Simulation summary

monoclinic Cd8SSe3Te4 (C2/m, No. 12)
functional: PBEsol
volumetric mass density: 7.177 g cm⁻³
mean nearest-neighbor separation: 2.833 angstrom
cell length a: 14.35 angstrom
unit-cell parameter b: 8.129 angstrom
unit-cell parameter c: 7.042 angstrom
lattice parameter β (conventional cell): 109.0 °